Simulation summary

At the DFT-HSE06 level, Ca1 O3 Ru1 [R-3] shows a theoretical direct gap Eg^dir of 2.18 eV.
At the DFT-r2SCAN level, Al11 Ba1 Rh1 [C2/m] shows a ρλ along the worst axis of 20.7 ×10⁻¹⁶ Ω m².
According to r2SCAN+SOC, Ga2 Mg1 S4 [C2/c] has a spin-orbit-induced spin splitting in the valence band of 0.00 meV, a VB spin-splitting coefficient α of 0.00 eV Å, a conduction band spin-splitting energy of 0.00 meV and a conduction-band spin-splitting coefficient α of 0.00 eV Å.
At the DFT-r2SCAN level, Ni3 Sn2 [Pnma] shows a DOS at the Fermi level of 0.58 per eV per atom.
According to DFT-r2SCAN, FeCo2CuN [P4/mmm] has a DOS at the Fermi level of 0.58 per eV per atom.
According to r2SCAN+rVV10 shifted to the HSE06 gap, Br6 Ho1 In1 Sr1 [P-31c] has a refractive index for 589 nm light polarised normal to the c axis of 1.96 and a real part of the refractive index for E ∥ c at 589 nm of 1.94.
According to r2SCAN+U, Cl4 Co1 Cu2 [I-42m] has a magnetic moment per atom of 0.00 Bohr magnetons per atom.
According to DFT-r2SCAN, Ag5 Au6 Ga1 [Cmmm] has an absorptive part of the interband relative permittivity at 3 eV of 7.2 and an absorptive part of the interband relative permittivity at 5 eV of 4.4.